Computed values

IrPdO₂ (space group R3̄m); PBEsol; softest optical mode frequency at q = 0 (negative if unstable) 136.3 1/cm; phonon contribution to the basal-plane electrical resistivity at room temperature 14.45 μΩ cm; phonon contribution to the c-axis resistivity at room temperature 330.9 μΩ cm; electron-phonon coupling constant λ 0.148; conduction-electron mean free path at room temperature 12.82 nm
LiZrIrSn (space group F4̄3m); PET-OMAD-S (machine-learned potential); softest optical mode frequency at q = 0 (negative if unstable) 143.4 1/cm
MoPt₂Ag (space group P4/mmm); r2SCAN; ρ 15.73 g/cm3; average nearest-neighbor distance 2.740 angstrom; cell length a 2.798 angstrom; c lattice constant 8.006 angstrom; mean distance between the silver site and the 12 closest atoms 2.874 angstrom
SrO2 (space group C2/c), -2.25% biaxial strain in the (001) plane, other dimensions held; PBEsol; calculated E_g (direct) 3.341 eV
CdCo₂P₂ (space group I4/mmm), (100)-plane biaxial strain: +1.5%, cell clamped out of plane; PBEsol (remark: without LO-TO splitting); top zone-centre optical mode 441 1/cm
ZrTiSn (space group P4/nmm); HSE06 (remark: doubtful: it includes the strain energy of another functional's geometry); formation energy per atom -0.51 eV atom⁻¹
MgZnHfO4 (space group Cm); PBEsol; static dielectric constant 17.0
V₄Rh₄ZnIn₃ (space group I4mm); PET-MAD-S 1.6 (machine-learned potential); frequency of the highest optical mode at Γ in the computed cell 326.6 1/cm
Ca₆MgCd₃Al₂ (space group I4mm); HSE03; DOS within ~0.4 eV of E_F 0.530 states/eV per atom
RhCu₂Al (space group I4/mmm); HSE06; softest optical mode frequency at q = 0 (negative if unstable) 146.5 1/cm
NbZrN (space group P4/nmm); SevenNet-l3i5 (machine-learned potential); formation energy per atom -0.85 eV atom⁻¹
InB3As4 (space group R3m), at 10 GPa; r2SCAN; V/N 15.2 Å³/atom
diniobium nitride (space group R3̄m), 8 GPa; HSE06; V/N 13.0 Å³/atom
chalcopyrite copper gallium telluride; PBEsol; V/N 26.8 Å³/atom
MoCu4 (space group I4/m); r2SCAN; phonon contribution to the basal-plane electrical resistivity at room temperature 51.26 μΩ cm; phonon contribution to the c-axis resistivity at room temperature 32.09 μΩ cm; electron-phonon coupling constant λ 0.327; conduction-electron mean free path at room temperature 3.442 nm
CsLiSe (space group P4/nmm); PET-OMat-S (machine-learned potential); formation energy per atom -1.19 eV atom⁻¹
Zr₂Pt₃Al (space group R3̄m); PBEsol; B_0 205 GPa
Ti₃MoIr₂ (space group Cmmm); LDA; DOS within ~0.2 eV of E_F 0.449 states/eV per atom
bismuth phosphate (space group Cmcm), 4 GPa; r2SCAN; maximum first-shell O–neighbour separation r_max 1.544 angstrom; ΔV/V_0 -4.218 %
KZrPO₅ (space group C2/c); r²SCAN+D3(BJ)-ATM (remark: doubtful: it includes the strain energy of another functional's geometry); formation energy per atom -2.96 eV atom⁻¹
Bi₃SbSe₃Te₃ (space group R3m); rVV10; formation energy per atom -0.28 eV atom⁻¹
AuInGa₂ (space group P4/mmm); r2SCAN (remark: doubtful); average v_F 9.967 10⁵ m/s
IrSnTe4 (space group C2/m); r²SCAN+SOC (remark: doubtful: it includes the strain energy of another functional's geometry); formation energy per atom -0.24 eV atom⁻¹
CoPd2Al3 (space group P-3m1); PBEsol; formation energy per atom -0.74 eV atom⁻¹